{"compound": "trigonal KCdAsCl6", "space_group": "P312", "method": "r2SCAN+rVV10 shifted to the HSE06 gap", "refractive index at 589 nm (across c)": 1.99, "refractive index at 589 nm (along c)": 1.96}